Calculated properties

Within DFT-PBEsol, a neutral Nb vacancy (15-fold site) in Nb3AlC [Cmcm] (30-atom cell) is found to have a density of states within about 0.4 eV of the Fermi level of 0.543 states/eV per atom.
Within r2SCAN+SOC, the neutral C(i) defect in Ga3PdSc4 [Pmm2] (32 atoms per supercell) is found to have a density of states within about 0.4 eV of the Fermi level of 0.630 states/eV per atom.
Within r2SCAN+rVV10, ordered LaFeSi0.5Ge1.5 [Pm] is found to have a density of states within about 0.4 eV of the Fermi level of 0.524 states/eV per atom.
The Ga(C) defect in B6C [R-3m] (doped with 12.5% gallium) was studied in MS-B86bl, where its density of states within about 0.4 eV of the Fermi level equals 0.067 states/eV per atom.
Within DFT-PBEsol, C3SiZr4 [P63/mmc] (remark: doubtful) is found to have a density of states within about 0.4 eV of the Fermi level of 0.217 states/eV per atom.
Within DFT-PBEsol, the neutral O(i) defect in LaP2Pt2Sr [P63/mmc] (36 atoms per supercell) is found to have a density of states within about 0.4 eV of the Fermi level of 0.328 states/eV per atom.
Within SOGGA11, Pb substituting for Al in Y2Cu3Zn4Al [P-4m2] (1 in 4) is found to have a density of states within about 0.4 eV of the Fermi level of 0.538 states/eV per atom.
Ge2PtZr6 [P31m] was studied in rev-vdW-DF2, where its density of states within about 0.4 eV of the Fermi level equals 0.983 states/eV per atom.
Within N12-SX, the As(P) defect (next to 3 Ir and 6 Mg) in IrMgP [P-62m] (doped with 16.7% arsenic) is found to have a density of states within about 0.4 eV of the Fermi level of 0.161 states/eV per atom.
Within mTASK, ordered Ta0.75Nb0.25W [Pmmm] is found to have a density of states within about 0.4 eV of the Fermi level of 0.687 states/eV per atom.
Within DFT-PBEsol, indium(II) selenide [Pmmn] is found to have a density of states within about 0.4 eV of the Fermi level of 0.176 states/eV per atom.
The neutral Al(P) defect in AlGa4N4P [Imm2] (50 atoms per supercell) was studied in r2SCAN+D3(BJ)+SOC, where its density of states within about 0.4 eV of the Fermi level equals 0.080 states/eV per atom.